DFT results

At the r²SCAN level, the (11-20) surface of Ca3BiO6 (space group R-3) (ending in O over 2 Ca and, on the other side, ending in O over Ca) shows a γ_avg of 0.81 J/m² and an isotropic part of the mean tensile surface stress of -0.1 N/m.
According to r²SCAN, a (101) slab of Au3MgPd4 (space group I4/mmm) (terminated by half a plane of Au, with Pd, Au, Pd and Au beneath and, on the other side, terminated by half a plane of Au, with Pd and Mg beneath) has a γ_avg of 1.54 J/m² and an isotropic part of the mean tensile surface stress of 1.5 N/m.